DFT results

Mg2TaN3 (space group Cmc21) by r²SCAN → static dielectric constant ε0 9.2
Cd2CuGaTe4 (space group I-42m) by HSE06+D3 → static dielectric constant ε0 10.3
Ta9VO25 (space group I-4) by r2SCAN+U → static dielectric constant ε0 41.5
Cu3Li2Na3O12Ti4 (space group C2/m) by r2SCAN+U → static dielectric constant ε0 21.0
Ba6Ga2Mg2O30OsSr4Ta2W3 (space group Immm) by r2SCAN+U → static dielectric constant ε0 28.4
V2Mo2O11 (space group P1) by r2SCAN+U → static dielectric constant ε0 18.7
BaFN3 (space group P63/mmc) by HSE → static dielectric constant ε0 9.3
pyrite-type magnesium ditelluride by HSEsol → static dielectric constant ε0 12.0
ordered Mg0.75Cd0.25Te (space group P-4m2) by r2SCAN+rVV10 → static dielectric constant ε0 7.9
Hg3MoO4 (space group P2/c) by r2SCAN+rVV10 → static dielectric constant ε0 18.6
O12SmTa3Y2 (space group C2/c) by r²SCAN → static dielectric constant ε0 19.0
delafossite copper scandium oxide (space group R-3m) by r2SCAN+U → static dielectric constant ε0 11.9